At the r2SCAN+rVV10 level, layered hexagonal (held flat) GaN with Zn on 16.7% of the cation sites and Nb on 8.33% of the cation sites (stress-free, one quasi-random Ga36Zn8Nb4N48 cell) (remark: not checked against measurements) shows an energy relative to the wurtzite phase of 366.9 meV per formula unit.
At the harmonic transition-state theory on optB88-vdW//rev-vdW-DF2 level, SiCl$_3$CH$_2$CHCH$_2$(ads) → SiCl$_2$CH$_2$CHCH$_2$(ads) + Cl(ads) on CoSi(100) with mixed Co/Si termination (remark: the same calculation in rev-vdW-DF2 missed its lab check on barriers; DFT didn't follow the whole path) shows a log10 of the backward rate constant in s⁻¹ (300 °C, per site at unit coverages) of -0.2 and a log10 of the reaction probability per collision from the gas (300 °C) of 0.0.
At the CCSD(T)//ωB97X-D3(BJ) level, gas-phase Y(OH)$_3$ fragmentation yielding Y(OH)$_2$ and OH (remark: not checked against measurements) shows a bond dissociation energy at 0 K of 5.35 eV.
At the LAK ΔSCF on r2SCAN geometries level, an In atom (neighbours O at 2.01, 2.11, 2.17, 2.19 and 2.20 Å; nearest metal In at 3.13 Å; 2.55 Å from the defect) at interstitial H (charge +1; as a hydroxyl; nearest metals In at 2.5 Å, Zn at 2.6 Å, In at 2.6 Å, Zn at 2.7 Å and Ga at 2.9 Å) in low-density amorphous InGaZnO$_4$ (5.53 g/cm³) (remark: not checked against measurements; a learned potential made the glass; includes a lasting rearrangement of the glass; without the cell's charged background, about 0.2 eV higher per unit of positive charge) shows a core-level In 3d binding-energy shift (relative to its element's mean in the defect-free film) of 0.21 eV.
At the DD-RSH-CAM level, Rh on Ga's site in β-Ga2O3 [C2/m] (on the 4i site with 6 O neighbours at a mean 2.00 Å) shows a zero phonon line (electron capture at charge +1) of 3.46 eV, a relaxation energy (electron capture at charge +1) of 0.84 eV, a mean phonon energy (electron capture at charge +1) of 85 meV, a lower bound on the Huang Rhys factor (electron capture at charge +1) of 9.9, a classical barrier to nonradiative capture (electron capture at charge +1) of 2.04 eV and an emission peak if radiative (electron capture at charge +1) of 2.62 eV.
According to ωB97M-V/SMD//B3LYP-D4, the first transition state in the aqueous cleavage of the B-N bond of B(OH)2-NHB(NH2)2 (a cluster model of boron nitride) by water (3 further explicit waters, in pure water, associative path; at this point: B-O forms) has a B-N Wiberg bond order (bond to the leaving group) of 0.92, an intrinsic atomic orbital charge on the central B of 0.85 e, an intrinsic atomic orbital charge on the leaving N of -0.86 e and a B-O Wiberg bond order (forming bond) of 0.35.
According to PW6B95-D3(BJ)//ωB97X-D3(BJ), the gas-phase ligand exchange SnCl2 + Si2H6 → SnHCl + SiH3SiH2Cl (remark: not checked against measurements) has a reaction enthalpy at 298 K of 67.1 kJ/mol.
At the ωB97M-V//r2SCAN+rVV10 level, the reaction OH* + ethanedithiol → C2H5S2* + H2O (ethanedithiol = 1,2-ethanedithiol) on amorphous Al2O3 with 7.2 OH per nm² (1.11 nm² cell) (remark: r2SCAN+rVV10 missed its lab check on barriers; one patch of a glass that a learned potential made; the slab has a lower form) shows an activation barrier (from the adsorbed state) of 0.58 eV and a transition-state energy (relative to the separated reactants) of -0.40 eV.
At the RPBE//r2SCAN+rVV10 level, the etch step (*Si)SiF3 + HF(g) + H2O(g) → *SiH + H2O(g) + SiF4(g) (HF breaking the last Si-Si back bond, with H2O as the proton's relay; once the site has reacted with 2 HF) on (100)-oriented Si$_{0.5}$Ge$_{0.5}$ with a 2×1 surface whose dimer atoms each carry one H (Si center with initial d(Si–F) = 1.58, 1.59, 1.59 Å and d(Si–Si) = 2.33 Å, breaking the 2.33 Å bond, cell area 1.22 nm²) (remark: not checked against measurements; may include the relief of strain in an etched pit; one random arrangement of the alloy) shows a reaction energy (from the separated reactants to the separated products) of -1.72 eV, a reaction energy (from the separated reactants to the adsorbed products, before desorption) of -1.50 eV and a desorption energy of both gaseous products of -0.22 eV.
At the HSE06-D3(BJ)//r2SCAN+rVV10 level, MoO2Cl2 adsorbed on a full inhibitor layer of 3-hexyne (bound by hexyne + H* → C6H11*; 2.7 per nm²), less one molecule per cell, on amorphous MoO$_3$ with 4.1 OH/nm² (model of the native oxide on Mo) (1.46 nm² supercell) (remark: not checked against measurements; one patch of a glass that a learned potential made) shows a molecular adsorption energy (negative if bound) of -0.78 eV.
At the transition-state theory on ωB97M-V//r2SCAN+rVV10 level, the reaction C6H4N3* + H2 → benzotriazole + H* at a full inhibitor layer of benzotriazole (bound by benzotriazole + OH* → C6H4N3* + H2O; 2.1 per nm²) on amorphous SiO$_2$ with 4.1 OH per 100 Å² of surface (lateral cell area 1.45 nm², under 10 Pa of gas) (remark: r2SCAN+rVV10 missed its lab check on layers' densities and losses; one patch of a glass that a learned potential made; the slab has a lower form) shows a log10 of the net rate per site in s⁻¹, ignoring competing reactions (150 °C) of -17.9, a log10 of the net rate per site in s⁻¹, ignoring competing reactions (250 °C) of -14.1, a log10 of the net rate per site in s⁻¹, ignoring competing reactions (350 °C) of -11.4 and a log10 of the net rate per site in s⁻¹, ignoring competing reactions (450 °C) of -9.5.
At the HISS level, interstitial H near the interface of GeO2 on Ge(001) (4.2 Å into the Ge from interface 1, bonded to 2 Ge at charge +1, bonded to 1 Ge at charge -1) (remark: one site in one model; shallow levels aren't counted; its rebonding leaves an atom further out short of a bond) shows a stable charge with the Fermi level at the VBM of Ge of 1 e and a stable charge with the Fermi level at the CBM of Ge of -1 e.